* ScZrCSe (space group P63mc): r2SCAN lightness (L*) 69, CIE a* -5, CIELAB b* 0.00, C*ab 5